Al$_2$GaInN$_4$ in R3m, #160, -1.2% (0001) biaxial strain | SCAN+rVV10 | calculated energy band gap: 1.32 eV
FeB (iron monoboride) in Cmcm, #63, under +4.5% shear between [100] and [001] | r²SCAN | average nearest-neighbor distance: 1.938 Å | shortest Fe–neighbor distance in the first coordination shell: 2.103 Å | largest Fe–ligand distance in the first coordination shell: 2.192 Å
MgY2Ir2 in Immm, at 1.5 GPa | GGA-PBEsol | N(E) within ~0.2 eV of E$_F$: 0.480 states/eV per atom
8H-silicon carbide | r²SCAN | lowest zone-centre optic mode frequency (negative when imaginary): 114.9 cm-1
Au$_4$PdCa in F$\bar{4}$3m, #216 | r²SCAN | atomic volume: 19.3 Å³/atom
Ru$_3$Ta in I4/mmm, #139 | MACE-MPA-0 (machine-learned potential) | atomic volume: 14.8 Å³/atom
AuKCsP in P2$_1$/m, #11, under 4 GPa | TASK | calculated energy band gap: 1.41 eV
MoW$_2$ in Cmmm, #65 | HSE | N(E) within ~0.2 eV of E$_F$: 0.380 states/eV per atom